Computed values

Within PBEsol, the dilute limit of V doping in C2 Hf6 N3 (P-31m) is found to have a Hf-site substitutional solution enthalpy of V of 1.16 eV, a Hf-site substitutional solution enthalpy of V at solute saturation of 1.31 eV and a volume change per V atom substituting for Hf of -6.0 Å³.